DFT results

When a neutral selenium vacancy (site 2 of 2) in a sheet of Zr3S2Se4 (27-atom cell) is calculated with mBEEF (remark: doubtful), the work function is 5.05 eV.
We ran DFT (LDA) on Cu2Y2O5 (space group C2/m) and found that its computed bandgap energy is 0.00 eV.
When the (110) face of PbSr4S5 (space group I4/m) (6.7 Å film) is calculated with DFT-PBEsol, the IP is 4.08 eV.
When a gallium-for-zinc substitution (8-fold site) in Zn3AuIr2 (space group C2/m) (1 in 12) is calculated with hybrid DFT (HSE06), the substitutional energy is -0.49 eV.
We ran DFT-PBEsol on a neutral vanadium-on-iron antisite defect in FeCrVSi (space group F-43m) (32-atom cell) (remark: doubtful) and found that its total magnetic moment per cell is 2.753 μ_B.
We ran rev-vdW-DF2 on a neutral indium vacancy in In4CuMg (space group I4/mcm) (24-atom cell, from the pure elements) (remark: doubtful: it includes the strain energy of another functional's geometry) and found that its defect formation enthalpy ΔHf is 0.50 eV.
We ran DFT-PBEsol on Zr2Nb2B3 (space group C2/m) and found that its transverse sound velocity vt of the polycrystalline aggregate is 3.958 km s⁻¹ and its θD from the mean sound velocity is 535.6 K.
When a neutral scandium vacancy in CuScCaS2Te (space group Cmcm) (36-atom cell) is calculated with hybrid DFT (HSE06), the computed largest gap near EF is 1.038 eV and the computed energy gap between occupied and unoccupied states is 0.000 eV.